Calculations on CaCu2Sn2 (C2/m) (r2SCAN structure, axes b < c < a) with r2SCAN + spin-orbit coupling yield a resistivity-mean free path product ρλ in the constant-λ approximation (from the orientationally averaged conductivity) of 15.2 ×10⁻¹⁶ Ω m².